First-principles data

| compound | symmetry | system | theory | remark | result |
|---|---|---|---|---|---|
| clean hexagonal La2O3(0001) surface after substitution of 5.8 O nm⁻² by 2 Br each | - | removal of one surface atom as LaBr3(g), A = 1.20 nm² per surface cell | r2SCAN+rVV10 | not checked against measurements; a rebuilt layer, which a real surface needn't reach; an upper bound | E_rem, lowest value among the sites found, any ligands sourced from the surface 5.91 eV |
| a-SiO2 surface at a coverage of 4.1 OH/nm² | - | band of the Si-O stretch of OH bonded to Si (the 3rd highest in wavenumber of 3 such; one mode per cell) at the reacting site before the step O-H* + O-SiMe2(NMe2)* → (O)2SiMe2* + HNMe2 (earlier: SiMe2(NMe2)2 binds at O-H and loses NMe2 as HNMe2), A_cell = 1.5 nm² | PBEsol | not checked against measurements; one small patch, and a learned potential made the glass | infrared band strength per cell for out-of-plane polarisation 5.5 km/mol |
| zinc-blende gallium phosphide | F-43m | niobium substituting for gallium (NbGa), charge +2, atom: Ga with 4 P at 2.35 to 2.43 Å, 3.9 Å from the defect | HSE06 ΔSCF on r2SCAN geometries | such values missed their lab check, which had only other elements; one k-point can split like atoms by about 0.3 eV | Ga 2p core-level binding energy shift from the defect-free crystal 0.64 eV |
| initially clean buckled-dimer Si(100)-p(2×2) with 13.5 F atoms added per nm² | - | one impact of a neutral 50 eV Ar atom, incident along the normal, on a line that passes 1.99 Å from F 0.9 Å above the top and 1.23 Å from F 0.2 Å below the top, slab at 0 K, depths below the host's highest atom, negative above it | r2SCAN molecular dynamics | one trajectory, not a mean | rise in potential energy 0.8 fs into the simulation -0.02 eV; rise in potential energy 5 fs into the simulation 0.03 eV; rise in potential energy 9.2 fs into the simulation 0.42 eV; rise in potential energy 13.4 fs into the simulation 2.01 eV; rise in potential energy 17.8 fs into the simulation 6.32 eV; rise in potential energy 21.5 fs into the simulation 9.02 eV |
| amorphous ternary oxide containing gallium and zinc in a mole ratio of 2 to 1 | - | O atom (bonded to 2 Ga and 1 Zn; 2.86 Å from the defect) at an O vacancy (charge +2; the missing O was bonded to 2 Ga and 1 Zn; nearest metals Zn at 2.2 Å, Ga at 2.9 Å, Ga at 3.4 Å, Ga at 3.4 Å and Zn at 3.4 Å) | r2SCAN | such values missed their lab check; a learned potential made the glass; includes a lasting rearrangement of the glass; the sign means little, as η is near 1 | C_Q(¹⁷O) 3.82 MHz; quadrupolar asymmetry parameter ηQ 0.92 |
| a-InGaZnO4 with OH coverage of 6.9 nm⁻² | - | surface O atom (bonded to Ga and In, and to Ta of the adsorbate; 0.4 Å below the adsorbate-free surface's top heavy atom) beside the adsorbed product of the step O-H* + Ta(NtBu)(NEt2)3 → O-Ta(NtBu)(NEt2)2* + HNEt2, at a coverage of 0.86/nm² | HSE06 ΔSCF on r2SCAN+rVV10 geometries | its lab check passed, but had no case like this; one small patch, and a learned potential made the glass; the surface is metastable, as it has a lower form; the product may have lower forms | EB(O 1s) (adsorbate-free surface E_vac = 0, calibrated to one experimental line) 534.91 eV; ΔEB(O 1s) relative to the substrate line 0.38 eV |
| vitreous TiSi2O6 | - | one triplet O2 molecule | r2SCAN+rVV10 | not checked against measurements; a learned potential made the glass; the search can miss sites where the gas takes an electron or reacts | E_sol (most stable site, vs. free gas, < 0 if bound, median of 5 cells) -0.32 eV; ZPE-corrected solution energy at the most stable site (relative to the free gas, negative if bound, median of 5 cells) -0.30 eV |
| H/CoSi(100) (Co/Si termination, P precoverage 5.1 nm⁻²) | - | lateral cell area: 1.56 nm² | rev-vdW-DF2 | - | Bader charge on the adsorbate (net) -0.40 e; adsorption-induced work function change -0.04 eV; highest harmonic wavenumber of the adsorbate 1586 cm^-1 |
| attack of water on SiF3-OHf(OH)3 (a cluster representing hafnium silicate) that breaks the Si–O bond in aqueous solution | - | in neat water with 3 additional explicit waters, associative route | r2SCAN-D4/SMD//B3LYP-D4 | this method missed its lab check; includes the metal's uptake of water; the metal may hold too few waters; forms with a further bridge, which can be much lower, were left out | G(INT3, adduct) − G(separated reactants) at 25 °C -32.4 kJ/mol; free energy of the adduct INT4 relative to the isolated reactants at 25 °C -25.1 kJ/mol; relative free energy ΔG of the Si–O bond-breaking transition state TS5 at 25 °C (separated reactants taken as zero) -9.6 kJ/mol; Gibbs free energy of the product complex relative to the separated reactants at 25 °C -47.9 kJ/mol |
| the reactant complex of the gas-phase protolysis Ta(CH3)(OH)2Cl2 + H2O → Ta(OH)3Cl2 + CH4 | - | singlet | PW6B95-D3(BJ)//ωB97X-D3(BJ) | not checked against measurements | ΔH_298 with respect to the isolated reactants -47.9 kJ/mol |
| rutile tin dioxide | - | molybdenum substituting for tin (MoSn), charge 0, S = 1, approximately C2h symmetry | PBEsol on HSE06 geometries | not a gapped ground state in this method | spin population summed over all Mo atoms 1.29 electrons; spin population summed over all O atoms 0.49 electrons; spin population summed over all Sn atoms 0.21 electrons |
| amorphous indium germanium oxide (In:Ge = 5:1 in atomic ratio) with interstitial hydrogen | - | 155-atom cell, configuration 1, Fermi energy at the conduction band edge, ½H2 reference | HISS | a learned potential made the glass; the activation energy is too high, to judge by measurements on In-Ga-Zn oxides | sum of the lowest formation energy and the long-range migration barrier, charge +1 0.25 eV |
| the reaction SiIN(C(CH3)(NCH(CH3)2))(CH(CH3)2)* → iPr-amd* + SiI* on Co/Si-terminated CoSi2(110) | - | iPr-amd: N,N'-diisopropylacetamidinate | rev-vdW-DF2 | not checked against measurements | energy change of the surface reaction, each species adsorbed on its own -0.71 eV |
| amorphous ternary oxide containing gallium and zinc in a mole ratio of 1 to 5 | - | Zn atom (bonded to 4 O; 3.26 Å from the defect) at an O vacancy holding one H (charge -1; as H on metal; the missing O was bonded to 1 Ga and 3 Zn; nearest metals Ga at 1.7 Å, Zn at 1.8 Å, Zn at 2.3 Å, Zn at 2.6 Å and Zn at 3.1 Å) | r2SCAN | such values missed their lab check; a learned potential made the glass; it may ionize in a larger cell; metals trap two of the electrons, and in HSE06 such forms are almost never as stable as charge +1 | C_Q (e²qQ/h) of ⁶⁷Zn 20.2 MHz; quadrupolar asymmetry parameter ηQ 0.58 |
| perovskite SrZrO3 with 2 Bi for Sr and 1 Sr vacancy in 8 formula units | - | lowest arrangement found, stress-free, space group Pm, pseudocubic axes a ≤ b ≤ c, single domain at 0 K and fixed strain | LDA | the same calculation in r2SCAN+rVV10 missed its lab check; the cell is polar, so this may be a frozen ferroelectric's response | smallest eigenvalue of the static dielectric tensor 30.9; middle eigenvalue of the static dielectric tensor 39.2; largest principal zero-frequency dielectric constant 46.1 |
| a-Al2O3 on (-201)-oriented β-Ga2O3 | - | O vacancy with added H (charge +1; 0.9 Å into the amorphous Al2O3 from the interface; nearest its centre are H at 0.0 Å, Al at 1.7 Å and Al at 1.8 Å) in a stack | PBEsol on HSE06 geometries | atoms' shifts narrowly missed their lab check; one small model of the interface; the glass has partly ordered | initial-state Al 2p binding energy shift due to the defect, for a single atom 1.7 Å from the defect centre 0.80 eV; initial-state Al 2p binding energy shift due to the defect, for a single atom 1.8 Å from the defect centre 0.81 eV; initial-state O 1s core-level shift (CLS) in binding energy due to the defect for a single atom at 2.6 Å from its centre (lower in value of 2 inequivalent sites there) 0.37 eV; defect-induced O 1s XPS binding energy shift in the initial-state approximation for the one atom of the higher-valued of 2 types located 2.6 Å from the center of the defect 0.59 eV; initial-state Al 2p binding energy shift due to the defect, for a single atom 2.6 Å from the defect centre 0.44 eV; initial-state O 1s core-level shift (CLS) in binding energy due to the defect for a single atom at 2.7 Å from its centre (lower in value of 2 inequivalent sites there) 0.34 eV |
| bare Ir(111) substrate | - | ordered monolayer of the thiol C2H6S (R-SH → RS* + ½ H2, R = ethyl), molecular coverage 5.24 nm⁻², 1 per periodic cell | r2SCAN+rVV10 on rev-vdW-DF2 geometries | not checked against measurements; a thicker slab probably binds a little more strongly | reaction energy per molecule relative to the uncoated surface and gas-phase molecules (negative = favorable) -1.85 eV |
| amorphous mixed oxide of indium, gallium and zinc in the atomic proportions 2:3:1 | - | O atom (bonded to 3 Ga; 2.67 Å from the defect) at an O vacancy holding one H (charge +1; as H on metal; the missing O was bonded to 1 In and 2 Ga; nearest metals Ga at 1.8 Å, In at 1.9 Å, Ga at 2.8 Å, Ga at 3.3 Å and Ga at 3.4 Å) | HSE06 on r2SCAN geometries | such values missed their lab check; a learned potential made the glass; the sign means little, as η is near 1 | C_Q(¹⁷O) 3.07 MHz |
| Ge–Ge bond rupture on H₂O attack in aqueous medium (germanium represented by the cluster GeH2(GeH3)–GeH3) | - | microsolvated by 4 additional waters, in pure water, direct adduct-free channel | r2SCAN-D4/SMD//B3LYP-D4 | this method missed its lab check; the change with temperature is unreliable; ωB97M-V's barriers for Ge and SiGe are far above those from measured etch rates | log10 k (Eyring, per bond, k in s⁻¹, 80 °C, pure water) -12.3; log10 k (Eyring, per bond, k in s⁻¹, 160 °C, pure water) -9.3 |
| reaction Ni(dmap)2* → Ni(dmap)* + dmap* on Ni/Si-terminated NiSi(111) precovered with 7.8 Ni per nm² | - | 1.54 nm² cell, dmap: 1-dimethylamino-2-propoxide | harmonic transition-state theory on optB88-vdW//rev-vdW-DF2 | the same calculation in rev-vdW-DF2 missed its lab check on clean surfaces' barriers; the barrier may be too high, as the path starts above the reactants' lowest state; DFT didn't follow the whole path; may be too fast, as any rise to the separated fragments isn't counted | log10 of the rate constant of the forward reaction in s⁻¹ at 200 °C 9.0; log10 of the rate constant of the forward reaction in s⁻¹ at 300 °C 9.6; log10 of the rate constant of the forward reaction in s⁻¹ at 400 °C 10.1; common logarithm of the reaction probability per molecule striking the surface from the gas at 300 °C 0.0 |
| adsorbate-free Rh(111) | - | band of the antisymmetric Mo-F stretch of F bonded to Mo and Rh (the higher in wavenumber of 2 such; one mode per cell) at the reacting site after the step MoF6 → MoF5* + F*, A_cell = 1.0 nm² | rev-vdW-DF2 | the product may have lower forms | average length of the stretching bonds 1.970 Å |
| (001)-(2×1) surface of Ge, clean away from the reaction site | - | reaction F* + H* → HF(g) (recombinative desorption) at the two atoms of one dimer (Ge-F and Ge-H), lateral cell area of 2.56 nm² | r2SCAN+rVV10 | not checked against measurements | reaction energy to the separated products 1.63 eV; energy change of reaction up to the adsorbed products 1.34 eV; E_des of the gaseous product 0.29 eV |
| zincite (zinc oxide) | - | carbon substituting for oxygen (CO), q = +4, C relaxed into a vacancy–C_i-like complex, phonon–electron scattering omitted, n_def = 1 × 10^20 cm^-3 | r2SCAN + T-matrix and Boltzmann transport | this method missed its lab check on dopants that give free carriers; the defect's scattering is probably a little low; the longest shear waves are probably too slow; rough, as an atom is too loosely held to be harmonic | mean phonon-defect scattering rate τ⁻¹ at 0.5 THz from the force-constant perturbation VK alone 52 ns⁻¹; mean phonon-defect scattering rate τ⁻¹ at 1 THz from the force-constant perturbation VK alone 230 ns⁻¹ |
| amorphous HfO2 with 6.7 OH per nm², then with OH replaced by F at 6.7 per nm² | - | recoil ejection of HfF from the surface, collective outward surface-normal kick of HfF, 2 Hf-O and 3 Hf-F substrate bonds, Hf 1.90 Å below the highest atom, 1.19 nm² cell, 0 K | r2SCAN molecular dynamics | not checked against measurements; a learned potential made the glass; the threshold for a recoil of one of its atoms alone could be quite different | minimum recoil energy for the Hf to leave as HfF3O 16.6 eV |
| gas-phase adduct of Ta(NH2)2I3 with NH3 preceding protonolysis to Ta(NH2)3I2 and HI | - | 2S+1 = 1 | PW6B95-D3(BJ)//ωB97X-D3(BJ) | not checked against measurements | ΔH_298 with respect to the isolated reactants -103.4 kJ/mol |
| 3C-silicon carbide | F-43m | phosphorus–vacancy defect pair (PSi–VSi), 3C polytype, charge -1, Cs symmetry, local vibrational mode: the 3rd highest of 3, mostly of atoms other than the defect's P, in a phonon gap | r2SCAN | - | kinetic energy fraction of the mode localized on a C neighbor at 1.85 Å from the defect P 0.58; mode kinetic energy fraction on the defect P 0.07 |
| HfSiO4 | I41/amd | C migration by the vacancy mechanism, path: the lowest for long-range travel along one line, on O's site, paired with a vacancy of O, charge -2 | r2SCAN | a rival form or path lies close; not checked against measurements | minimum eigenvalue of ΔPij = Pij(saddle) − ⟨Pij(ground state)⟩, averaged over orientations, P being the elastic dipole tensor (positive for expansion) 5.5 eV; ΔP2 (ΔP1 ≤ ΔP2 ≤ ΔP3), principal values of the saddle-point elastic dipole minus the orientation-averaged ground-state dipole, positive = expansive 9.5 eV; largest eigenvalue of ΔPij = Pij(saddle) − ⟨Pij(ground state)⟩ averaged over orientations (positive for lattice expansion) 19.8 eV |
| reactant complex of the gas-phase oxidative addition Ru(cymene) + HBr → RuH(cymene)Br | - | triplet; cymene: p-cymene | PW6B95-D3(BJ)//ωB97X-D3(BJ) (ωB97X-V for some structures) | not checked against measurements | ΔH_298 with respect to the isolated reactants -56.0 kJ/mol |
| monoclinic ZrO2 | P21/c | Cl on O's site next to N on O's site, charge +1, spin 1/2, on the O site with 3 Zr at a mean 2.09 Å and the O site with 3 Zr at a mean 2.09 Å, about C1 symmetry, nucleus: Zr with 5 O at 2.05 to 2.19 Å, 1 N at 2.23 Å and 1 Cl at 2.45 Å, 2.23 Å from the atom with the most spin | DD-PBE0 on HSE06 geometries | this charge is never the stable one | ⁹¹Zr nuclear quadrupole coupling constant (NQCC) -31.1 MHz; spin-up minus spin-down electron count in the atom's Voronoi cell -0.010 electrons |
| HF2⁻ etching of the Si-H bond of the SiH(CH3)2-H cluster (model for H-rich SiC or SiCO) in water | - | 1 M etchant, +3 explicit H2O, direct reaction, no adduct formed | ωB97M-V/SMD//B3LYP-D4 | this method missed its lab check | relative electronic energy of the pre-reactive complex (separated reactants set to zero) -17.5 kJ/mol; electronic energy of the transition state relative to the separated reactants (Si-F forms, Si-H breaks and H transfer) 60.1 kJ/mol; Eel(product complex) − Eel(separated reactants) -74.7 kJ/mol |
| α-Al2O3(0001) (hydroxylated, bridging OH: 15.3 nm⁻²) | - | band of the Al-O stretch of OH bonded to two Al and Ru (2 modes per cell) at the reacting site after the step Ru(dmbd)(CO)3 → Ru(dmbd)(CO)2* + CO (dmbd = 2,3-dimethylbutadiene), A_cell = 1.4 nm² | rev-vdW-DF2 | the product may have lower forms | average length of the stretching bonds 1.890 Å |
| amorphous SiO2 with one added Au atom | - | ensemble mean over amorphous models, lowest-energy site in each | r2SCAN | not checked against measurements; a learned potential made the glass; charge or spin leaves the guest in some cells; an electronic state is unsure; inside a band | (+2/+3) triple donor level above the valence band -1.16 eV |